PBEsol predicts that the point defect Zr_Sc in C14 Laves phase ScTc2 (1 out of 12) has a DOS near E_F (about ±0.4 eV) of 0.919 states/eV per atom.
PBEsol predicts that Cu3Au-type NbIr3 has a DOS near E_F (about ±0.4 eV) of 0.427 states/eV per atom.
BEEF-vdW predicts that Ge1 Ni2 Sb1 Zr2 [No. 43] has a DOS near E_F (about ±0.4 eV) of 0.415 states/eV per atom.
r²SCAN gives the point defect Ge_Al (next to 4 Rh and 4 Ru) in Ru-Rh-Co-Al compound Ru2Rh3CoAl6 [No. 69] (1 out of 12) (remark: doubtful: the average over energy may be far from the value at the Fermi level itself, and can even change the other way) a DOS near E_F (about ±0.4 eV) of 0.233 states/eV per atom.
r2SCAN+rVV10 predicts that the point defect Pt_Ge in MnCo2Ge (manganese cobalt germanide) [No. 225] (1 out of 8) has a DOS near E_F (about ±0.4 eV) of 0.450 states/eV per atom, a spin polarisation near the Fermi level of 28.44 %, a net spin magnetic moment per cell of 42.27 Bohr magnetons and a largest atomic spin magnetic moment of 3.314 Bohr magnetons.
r²SCAN predicts that the point defect Ir_Co (next to 8 Co) in Co-Ga compound Co3Ga [No. 225] (1 out of 24) has a DOS near E_F (about ±0.4 eV) of 0.843 states/eV per atom, a spin polarisation near the Fermi level of -64.22 % and a largest atomic spin magnetic moment of 2.057 Bohr magnetons.
r2SCAN+SOC gives the neutral point defect Ga_i in Sc5Ga2Si (scandium gallium silicide) [No. 69] (32 atoms per supercell) a DOS near E_F (about ±0.4 eV) of 0.845 states/eV per atom.
r²SCAN predicts that a bismuth substitutional on aluminum in NbRu₂Al [Fm3̄m] (1 in 8) has a DOS near E_F (about ±0.4 eV) of 0.572 states/eV per atom.